## Si vacancy near the SiO₂/Si₀.₇₅Ge₀.₂₅(001) interface (Si₀.₇₅Ge₀.₂₅ strained to Si), interface 2, 2.0 Å into Si₀.₇₅Ge₀.₂₅, 4×Si coordination
DFT-r2SCAN results
remark: one site in one model; one charge is only metastable; a nearby site is lower; a lower state of another sort isn't counted; includes a wider rearrangement of the stack; the carrier is trapped on other atoms nearby; not converged with the cell's size; the same calculation in HSE06 missed its lab check
transition level above valence band of Si0.75Ge0.25 (+2/+1): -0.16 eV

## interstitial H near the interface of HfO2/SiO2 on Si0.75Ge0.25(001) strained to Si, 0.4 Å into the Si0.75Ge0.25 from interface 4, the lower (001) face of Si0.75Ge0.25 against SiO2, bonded to 2 Si at charge +1, bonded to 1 Si at charge -1
TASK results
remark: one site in one model; a metastable level in HSE06; the same calculation in HSE06 missed its lab check
transition level above valence band of Si0.75Ge0.25 (+1/0): 0.52 eV